{"compound": "MgCu2SiSe4", "space_group": "Pmn21", "method": "r2SCAN", "remark": "without LO-TO splitting", "maximum zone-center phonon frequency (no LO-TO splitting) [cm-1]": 415}